## rutile TiO₂ [No. 136], interstitial ruthenium atom (Ruᵢ)
HSE06 hybrid DFT results
shortest Ru–O separation, defect charge +6: 1.76 angstrom
shortest Ru–O separation, defect charge +5: 1.87 angstrom
shortest Ru–O separation, defect charge +4: 1.88 angstrom
shortest Ru–O separation, defect charge +3: 1.98 angstrom
shortest Ru–O separation, defect charge +2: 1.99 angstrom
shortest Ru–O separation, defect charge +1: 2.00 angstrom

## cubic Y₂O₃ [No. 206], interstitial ruthenium atom (Ruᵢ)
HSE06 hybrid DFT results
shortest Ru–O separation, defect charge -2: 2.01 angstrom

## zircon-type HfSiO₄, interstitial ruthenium atom (Ruᵢ)
DD-RSH-CAM results
shortest Ru–O separation, defect charge +5: 1.89 angstrom
shortest Ru–O separation, defect charge +4: 1.92 angstrom
shortest Ru–O separation, defect charge +3: 1.97 angstrom
shortest Ru–O separation, defect charge +2: 2.02 angstrom
shortest Ru–O separation, defect charge +1: 2.04 angstrom
shortest Ru–O separation, defect charge 0: 2.02 angstrom

## trigonal LiNbO₃, ruthenium substituting for lithium (RuLi)
HSE06 hybrid DFT results
remark: this charge state isn't settled
shortest Ru–O separation, defect charge +4: 1.92 angstrom
Ru displacement from the ideal lattice site, charge state +4: 0.19 angstrom
shortest Ru–O separation, defect charge +3: 1.94 angstrom
Ru displacement from the ideal lattice site, charge state +3: 0.23 angstrom
shortest Ru–O separation, defect charge +2: 2.00 angstrom
Ru displacement from the ideal lattice site, charge state +2: 0.28 angstrom

## monoclinic ZrO₂, ruthenium substituting for zirconium (RuZr)
HSE06 hybrid DFT results
shortest Ru–O separation, defect charge -4: 2.04 angstrom
Ru displacement from the ideal lattice site, charge state -4: 0.54 angstrom

## wurtzite BeO, ruthenium substituting for beryllium (RuBe)
DD-RSH-CAM results
shortest Ru–O separation, defect charge +3: 1.73 angstrom
Ru displacement from the ideal lattice site, charge state +3: 0.30 angstrom
shortest Ru–O separation, defect charge +2: 1.82 angstrom
Ru displacement from the ideal lattice site, charge state +2: 0.25 angstrom
shortest Ru–O separation, defect charge +1: 1.90 angstrom
Ru displacement from the ideal lattice site, charge state +1: 0.29 angstrom